DFT results

HSE06 predicts that Sr4BiNbV6O22 in P1 has a calculated Eg (direct) of 1.10 eV. HSE06 gives Si2ON2 in Cmc21 a calculated Eg (direct) of 6.62 eV. HSE06 predicts that BaAu2GeSe4 in C2221 has a calculated Eg (direct) of 1.30 eV and a calculated Eg^SOC of 1.25 eV. HSE06 predicts that BiCuTe2 in P3m1 has a calculated Eg (direct) of 1.04 eV and a calculated Eg^SOC of 0.00 eV.